Compound & Space group & System & Method & Result \\
\hline
ordered Sn₀.₇₅Ge₀.₂₅O₂ & No. 115 & -1% biaxial strain in the (110) plane & DFT-HSE06 & calculated smallest direct gap 3.525 eV \\
MgZn3Ge4As8 & P1 & - & DFT-r2SCAN & reciprocal of the direction-averaged inverse hole effective mass 0.138 mₑ \\
ordered Cs₀.₂₅Rb₀.₅K₀.₂₅H & No. 123 & -1.5% biaxial strain in the (001) plane & DFT-r2SCAN & calculated smallest direct gap 2.554 eV \\
Cu2 Ir1 Zn3 Zr3 & No. 189 & - & DFT-PBEsol & incompressibility 143 GPa \\
Ag2 Cu1 & No. 140 & - & DFT-r2SCAN & D(E) averaged from about 0.2 eV below to about 0.2 eV above EF 0.291 states/eV per atom \\
ordered CdS₀.₂₅Te₀.₇₅ & No. 12 & - & DFT-PBEsol & V/N 25.2 Å³ per atom \\
BeHgZnTe3 & Imm2 & - & HSE12s & calculated bandgap energy 1.72 eV \\
PtRhCuAl & P42/mmc & - & DFT-r2SCAN & D(E) averaged from about 0.2 eV below to about 0.2 eV above EF 0.459 states/eV per atom \\